First-principles data

formula	space group	system	functional	result
Sn6Ge5Si	P3m1	neutral point defect V(Sn) (site 6 of 6), 36 atoms/cell	vdW-DF-C09	electronic density of states near the Fermi level (within about 0.4 eV) 0.210 states/eV per atom
La2Ta4Si3GeC2	I4mm	-	PBEsol	electronic density of states near the Fermi level (within about 0.4 eV) 0.529 states/eV per atom; formation energy referenced to the P4/mmm phases of LaTa2Si2C and LaTa2Ge2C -0.648 meV/atom
MnFeSi2	P4/mmm	point defect Co(Fe), 1/8 substitution	HSE06	electronic density of states near the Fermi level (within about 0.4 eV) 0.432 states/eV per atom
orthorhombic MgZnRhO₄	No. 74	substitutional B on the Zn site, 1 in 4	HSE06	electronic density of states near the Fermi level (within about 0.4 eV) 0.003 states/eV per atom; net spin magnetisation per cell 3 μB; largest on-site spin moment 0.602 μB